Simulation summary

According to r²SCAN, Ta migration by the interstitial mechanism in LaAlO3 [R-3c] (rhombohedral, charge +5) (remark: In r2SCAN a form with the displaced host atom further from the guest, or the host further rearranged, lies up to 0.7 eV below the lowest compact form) has a migration barrier (in all three dimensions) of 4.10 eV.
According to HSE06, Pt diffusing interstitially in Ga2O3 [C2/m] (β-phase, +2 charge state) has a migration barrier (along [0 1 0]) of 1.43 eV.
At the RPA+ on r²SCAN's orbitals level, V_{Si}-mediated N_{Si} diffusion in SiC (4H, -2 charge state, unpaired electrons: 1) (remark: r2SCAN's gap at that k-point is only 0.35 eV in one structure, and the RPA is unsure at small gaps; The program warned of lost_moment; this method missed its lab check) shows a migration barrier (within the (0 0 1) plane) of 6.14 eV.
According to r²SCAN on a learned potential's paths, Sn vacancy hopping in ordered Sn0.75Ge0.25 [P-4m2] (path: the easiest) has a migration barrier of 0.39 eV.
According to HSE06, V_{Si}-mediated Bi_{Si} diffusion in Si [Fd-3m] (diamond-cubic, -1 charge state, unpaired electrons: 2) (remark: If the spin changes on the way, to 0 unpaired electrons, the barrier in r2SCAN could be as low as 1.65 eV; If the spin changes on the way, to 0 unpaired electrons, the barrier in HSE06 could be as low as 1.52 eV) has a migration barrier (in all three dimensions) of 1.90 eV.
At the r²SCAN+U on a learned potential's paths level, O vacancy hopping in double perovskite Ba2NiMoO6 (ion charge: -2, path: the easiest) shows a migration barrier of 1.44 eV.
When Cu (Fm-3m) is measured, the activation energy of diffusion is 233 kJ/mol (for Pt, dilute). At the r²SCAN level, V_{Cu}-mediated Pt_{Cu} diffusion in Cu [Fm-3m] (fcc) shows a migration barrier (in all three dimensions) of 1.20 eV, a top of the highest hop in which the guest moves of 1.20 eV, an activation energy of diffusion of 2.34 eV, a vacancy formation energy of 1.18 eV and a solute-vacancy binding energy (positive if they attract) of 0.04 eV.
According to RPA+ on HSE06's orbitals, Hf diffusing interstitially in Al2O3 (corundum, +2 charge state) (remark: this method missed its lab check) has a migration barrier (along [0 0 1]) of 2.88 eV.
According to CCSD(T) embedded in RPA+, Ni diffusing interstitially in Y3Al5O12 (garnet, neutral) (remark: this method missed its lab check) has a migration barrier (in all three dimensions) of 0.63 eV.
According to HSE06 on a learned potential's paths, O migration by the vacancy mechanism in Gd2Ti2O7 [Fd-3m] (charge: -2, path: the easiest) has a migration barrier of 0.38 eV.
According to CCSD(T) embedded in RPA+, Br diffusing interstitially in BN (hexagonal, +1 charge state) (remark: this method missed its lab check) has a migration barrier (within the (0 0 1) plane) of 0.18 eV.
According to CCSD(T) embedded in RPA+, Al diffusing interstitially in InP (zinc-blende, +3 charge state) has a migration barrier (in all three dimensions) of 1.57 eV.